{"compound": "tetragonal Ti5B2As", "space_group": "I4/mcm, no. 140", "method": "r²SCAN", "average partial charge on titanium by Bader partitioning [e]": 1.15, "average partial charge on boron by Bader partitioning [e]": -1.83, "average partial charge on arsenic by Bader partitioning [e]": -2.09}
{"compound": "monoclinic AgCu3", "space_group": "C2/c, no. 15", "method": "r²SCAN", "imaginary dielectric function ε2 (interband only) at 3 eV": 6.1, "imaginary dielectric function ε2 (interband only) at 5 eV": 5.0}
{"compound": "trigonal Mo2EuFrO8", "space_group": "P-3m1, no. 164", "method": "r2SCAN+U", "valence-band effective DOS at 300 K [cm^-3]": 1e+21, "energy separation to the next valence band of the same spin [eV]": 0.00, "magnitude of the VBM offset between spin channels [eV]": 0.50}
{"compound": "tetragonal Bi2AgSr", "space_group": "P4/nmm, no. 129", "method": "r2SCAN+rVV10", "closest Ag–Bi contact distance [Å]": 2.92, "nearest-neighbour spacing d(Bi–Bi) [Å]": 3.31, "closest Sr–Bi contact distance [Å]": 3.41}